bixbyite In2O3, Al–N complex (Al_In–N_O), charge 0, spin 1/2, on the In site with 6 O at a mean 2.18 Å, about C1 symmetry, nucleus: In with 1 N at 2.16 Å and 5 O at 2.16 to 2.24 Å, 2.16 Å from the atom with the most spin
functional: r²SCAN on HSE06 geometries
quadrupole coupling eQVzz/h of ¹¹⁵In: -169 MHz
net spin on the atom (in its Voronoi cell): -0.007 electrons